Simulation summary

Q: What does r2SCAN give for an O atom (neighbours In at 2.05 Å (which has 4 O), In at 2.21 Å (5 O), In at 2.22 Å (5 O); 3.24 Å from the defect) at an O vacancy (charge +1; the missing O was bonded to 1 In, 1 Ga and 1 Zn; nearest metals Ga at 1.9 Å, In at 2.1 Å, Zn at 2.7 Å, Zn at 2.8 Å and Zn at 3.4 Å) in amorphous InGaZnO4 with a low mass density of 5.53 g cm⁻³ (remark: a learned potential made the glass; it may ionize in a larger cell; this form is never the stable one in HSE06)?
A: The s-orbital spin population in the atom's PAW sphere is 0.004 electrons and the p-electron spin moment of the atom within its PAW sphere is 0.054 electrons.